Sr2LuWO6 (space group C2/m) was studied in r2SCAN+U, where its elastic constant (C11) equals 257 GPa, its elastic constant (C12) equals 90.1 GPa, its elastic constant (C13) equals 121 GPa, its elastic constant (C22) equals 256 GPa, its elastic constant (C23) equals 104 GPa and its elastic constant (C33) equals 263 GPa. cubic TiFeIrSn (space group F-43m, No. 216) was studied in r2SCAN, where its reflectance (450 nm) equals 50 %, its reflectance (550 nm) equals 47 %, its reflectance (633 nm) equals 49 % and its reflectance (650 nm) equals 50 %.